Calculated properties

Crystal	Space group	Method	Result
Fr$_{2}$NaTiF$_{6}$	No. 12	r²SCAN+U	electron density-of-states effective mass 14 m_e; CB effective density of states at 300 K 1.4e+21 cm⁻³; separation between the lowest conduction band and the next one of the same spin 0.00 eV; spin splitting between the conduction band edges 0.66 eV; density of states effective mass of holes 16 m_e; effective density of states in the valence band at 300 K 1.6e+21 cm⁻³
Sr2Cu4AuSb3	P-4m2	r2SCAN meta-GGA	reflectance dip wavelength 520 nm; R at the reflectance dip 39 %
Na$_{2}$CrCl$_{2}$F$_{2}$	No. 2	r²SCAN+U	formation energy per atom -2.34 eV atom⁻¹
ordered Hf$_{0.5}$Zr$_{0.5}$S$_{3}$	No. 6	r²SCAN+rVV10	hole eff. mass (b direction) 0.44 m_e; a-axis hole effective mass 1.4 m_e; hole effective mass perpendicular to the ab plane 4.6 m_e
RaGdMn$_{2}$O$_{5}$	No. 123	r²SCAN+U	Ra 6d contribution to N(E$_{F}$) in states per eV per Ra atom 0.002; Gd 5d contribution to N(E$_{F}$) in states per eV per Gd atom 0.007; Gd 4f contribution to N(E$_{F}$) in states per eV per Gd atom 0.004; Mn 3d contribution to N(E$_{F}$) in states per eV per Mn atom 0.20; O 2p contribution to N(E$_{F}$) in states per eV per O atom 0.060
HgZn3(CO3)4	R32	r2SCAN meta-GGA	formation energy per atom -1.42 eV atom⁻¹
RaCr$_{5}$Se$_{8}$	No. 12	r2SCAN meta-GGA	mean Bader atomic volume of radium 31.0 Å³; mean Bader atomic volume of chromium 10.9 Å³; mean Bader atomic volume of selenium 27.7 Å³
Sr4Pt3Bi8	P-4m2	r²SCAN+rVV10	Fermi-level density of states g(E$_{F}$) in the presence of SOC 0.53 per eV per atom
Er$_{2}$SiAt$_{2}$	No. 164	r²SCAN+rVV10	energy offset between the first and second valence bands 0.00 eV
Ti3CrCo2	Cmmm	r2SCAN meta-GGA	Cr magnetic moment 1.61 μB; Co magnetic moment 1.31 μB
La$_{3}$Pd$_{4}$Sn$_{7}$	No. 12	r2SCAN meta-GGA	product of resistivity and electron mean free path along the least favourable axis 27.9 ×10⁻¹⁶ Ω m²
magnesium nitride chloride (Mg$_{2}$NCl)	No. 166	r2SCAN meta-GGA	m$_{h}$ (∥ ab) 1.2 m_e